Calculated properties

compound & space group & system & measured & theory & remark & result \\
\hline
RbLiZnS$_{2}$ & No. 15 & under biaxial strain of +1.5% in the (100) plane & - & PBEsol & - & atomic volume 22.1 A^3/atom \\
A15 Ti$_{3}$Pd & - & - & - & optB86b-vdW & - & formation enthalpy -0.36 eV per atom \\
BaPtSn$_{3}$ & No. 107 & - & - & PBEsol & - & formation enthalpy -0.74 eV per atom \\
LaPdSb & F-43m & - & - & rSCAN & - & effective mass of electrons 0.49 m_0 \\
ordered CuIn$_{0.5}$Ga$_{0.5}$S$_{2}$ & No. 82 & applied [001]–[110] shear of +5.4% & - & r2SCAN & - & E$_{strained}$ − E$_{unstrained}$ 8.198 meV per atom; shear stress component 2.442 GPa \\
LaRuCoAs$_{2}$ & No. 119 & - & - & HSE06 & - & calculated electronic band gap 0.00 eV \\
Zn$_{6}$Se$_{5}$O & No. 6 & - & - & HSE06 & - & calculated smallest direct gap 1.172 eV; orientationally averaged effective hole mass (harmonic average) 0.348 m_0 \\
Ge3Si11 & R3m & - & - & PBEsol & - & atomic volume 20.5 A^3/atom \\
Pb$_{7}$S$_{2}$Se$_{2}$Te$_{3}$ & No. 166 & - & - & LDA & - & calculated electronic band gap 0.42 eV \\
ordered Cd$_{0.2}$Hg$_{0.2}$Zn$_{0.6}$S & No. 160 & - & - & r2SCAN & - & effective mass of electrons 0.16 m_0 \\
LiYAuTl & No. 216 & - & - & PET-OMat-S (machine-learned potential) & - & G$_{Hill}$ 31.45 GPa; VRH Young's modulus 81.95 GPa; elastic stiffness coefficient c$_{11}$ 92.18 GPa; elastic stiffness coefficient c$_{12}$ 57.93 GPa; elastic stiffness coefficient c$_{44}$ 47.20 GPa; Hill-averaged Poisson ratio 0.303 \\
In$_{2}$CoNiSb$_{2}$ & No. 160 & under biaxial strain of +0.5% in the (10-10) plane & - & r2SCAN+rVV10 & - & atomic volume 19.5 A^3/atom \\
Ge$_{3}$S$_{2}$Se$_{3}$Te & No. 156 & - & - & HSE06 & - & N(E) within ~0.2 eV of E$_{F}$ 0.243 states/eV per atom \\
TiNi$_{4}$Cu & No. 216 & - & - & revTPSS & doubtful: it includes the strain energy of another functional's geometry & formation enthalpy -0.25 eV per atom \\
InCdF$_{3}$ & No. 221 & - & - & r2SCAN & - & calculated electronic band gap 3.44 eV \\
Sr$_{2}$BeAs$_{2}$ & No. 36 & - & - & PET-OMat-S (machine-learned potential) & - & atomic volume 27.0 A^3/atom \\
CsOsF$_{6}$ & No. 148 & - & - & HSE06 & - & calculated electronic band gap 3.71 eV \\
ZrS2 & C2/m & - & ZrS2 (P-3m1): band gap 1.82 eV & GW (G0W0@HSE06) & - & calculated electronic band gap 1.94 eV \\
FeAuF6 & R-3 & on the lattice of RuAuF6 & - & r2SCAN & - & mean NN distance 1.944 angstrom; average distance from the Fe site to its 6 nearest neighbors 1.918 angstrom \\
ZrAuCu$_{4}$ & No. 216 & under biaxial strain of -1.6% in the (111) plane & - & PET-MAD-S 1.6 (machine-learned potential) & - & E$_{strained}$ − E$_{unstrained}$ 6.066 meV per atom; average in-plane normal stress (+ tensile, − compressive) -4.557 GPa \\
MgZnGa & P63/mmc & - & - & r2SCAN & - & ρ$_{calc}$ 5.090 g/cm3; mean NN distance 2.656 angstrom; unit cell dimension a 4.329 angstrom; unit-cell parameter c 6.409 angstrom; average distance from the Mg site to its 12 nearest neighbors 2.969 angstrom \\
KInH2 & Cmcm & - & - & MACE-MPA-0 (machine-learned potential) & - & K$_{0}$ 17 GPa \\
Li$_{2}$CdGeSe$_{2}$Te$_{2}$ & No. 42 & - & - & r2SCAN & doubtful & orientationally averaged effective hole mass (harmonic average) 0.732 m_0 \\
Y$_{2}$Se$_{3}$ & No. 12 & - & - & DD-PBE0 & - & calculated electronic band gap 2.18 eV \\